First-principles data

1. the intermediate in the aqueous cleavage of the Si-H bond of Si(SiH3)(OH)2-H (a cluster model of silicon) by water (helped by H3PO4), 3 further explicit waters, etchant at 1 mol/L, associative path; at this point: adduct: B3LYP-D4/C-PCM Si-H distance (bond to the leaving group) 1.487 Å
2. a-InGaZnO (In:Ga:Zn = 10:1:1), hydroxyl's O at interstitial H (charge +1): HSE06 on r²SCAN geometries (remark: such values missed their lab check; a learned potential made the glass; some sites aren't minima in HSE06; some sites include a lasting rearrangement of the glass) size of the quadrupole coupling C_Q of ¹⁷O (mean over the 13 sites where it's bonded to 3 In) 5.31 MHz